Calculated properties

hybrid DFT (HSE06) run on fluorite-type platinum dialuminide (Fm-3m, no. 225), point defect In_Pt, 1 in 16 finished: average DOS within approximately ±0.4 eV of the Fermi level = 0.307 states/eV per atom
hybrid DFT (HSE06) run on MgHgZn2S4 (R3m, no. 160), (11-20) surface, 7.8 Å film finished: calculated smallest direct gap = 2.898 eV
r2SCAN+D3(BJ) run on SnSSe (P63mc), sheet, 3 layers finished: average nearest-neighbor distance = 2.627 angstrom, distance between the outermost atomic planes = 15.30 angstrom, average interlayer spacing = 6.132 angstrom
PET-MAD-S 1.6 (machine-learned potential) run on Sc4P3S (Cmmm, no. 65) finished: G_VRH = 65.45 GPa, VRH Young's modulus = 159.0 GPa, frequency of the highest optical mode at Γ in the computed cell = 333.6 cm⁻¹, Poisson's ratio (Voigt–Reuss–Hill average) = 0.214, longitudinal wave velocity of the polycrystalline aggregate = 7.259 km/s, transverse acoustic velocity vT in polycrystalline form = 4.377 km/s
DFT (r2SCAN) run on BaCa4Zn (P4/mmm, no. 123), (110) surface, 10.8 Å film finished: E_surf = 0.4 J m⁻²
hybrid DFT (HSE06) run on Sc2RuZn2 (I4/mmm, no. 139) finished: average DOS within approximately ±0.4 eV of the Fermi level = 0.262 states/eV per atom
r2SCAN+D3(BJ) run on Sc2Sb2Se3Te3 (Cm, no. 8), two-dimensional structure, 2 layers finished: cleavage energy Ecl = 0.4 J m⁻²
SevenNet-l3i5 (machine-learned potential) run on Fe5Ni6Cu (Cmmm), (010) surface, 5.3 Å film finished: E_surf = 2.4 J m⁻²
DFT (PBEsol) run on Cr3GaN (R-3m, no. 166), point defect Cd_Ga, 1 in 7 finished: average DOS within approximately ±0.4 eV of the Fermi level = 1.064 states/eV per atom
rev-vdW-DF2 run on Mo2Te3S (Cm, no. 8) finished: formation energy per atom = -0.4 eV per atom
DFT (r2SCAN) run on YbTl3, (111) slab, about 8 Å thick, with In for the outermost Tl (remark: doubtful) finished: average DOS within approximately ±0.2 eV of the Fermi level = 0.615 states/eV per atom
AM05 run on Zr3AlN2 (P63/mmc, no. 194), point defect C_N, 1 in 12 finished: average DOS within approximately ±0.4 eV of the Fermi level = 0.451 states/eV per atom
DFT (r2SCAN) run on CoNi3Cu2Al6 (P4mm, no. 99), point defect Au_Ni (site 2 of 3), 8.33% Au finished: average DOS within approximately ±0.4 eV of the Fermi level = 0.290 states/eV per atom, spin polarization near the Fermi level = 1.90 %, total spin magnetic moment of the cell = 3.034 μ_B, highest spin moment of any atom = 0.797 μ_B
DFT (PBEsol) run on Sc3NiZn2 (Cmmm, no. 65), (010) surface, 20.6 Å film finished: E_surf = 1.5 J m⁻²
DFT (r2SCAN) run on HfNb2Cr2N5 (R3m) (remark: doubtful: the cells may differ in a second way, such as a distortion that only some of them made, so their differences needn't come from the stated change) finished: average DOS within approximately ±0.4 eV of the Fermi level = 0.375 states/eV per atom, spin polarization near the Fermi level = 12.98 %
r2SCAN+SOC run on dihafnium silicide (I4/mcm, no. 140), point defect Ru_Hf, 1 in 16 finished: average DOS within approximately ±0.4 eV of the Fermi level = 0.475 states/eV per atom